Calculated properties

## Mo3WO12 (No. 8)
r2SCAN results
shortest distance from Mo to its first shell of neighbours: 1.723 Å
longest distance from Mo to its first shell of neighbours: 1.789 Å